With DFT (r2SCAN), we obtain for Nb₈BC₃ in C2/m, #12 a formation energy of -0.55 eV/atom.
With hybrid DFT (HSE06), we obtain for InTi₅ in P6̄2m, #189 (remark: doubtful: it includes the strain energy of another functional's geometry) a formation energy of -0.06 eV/atom.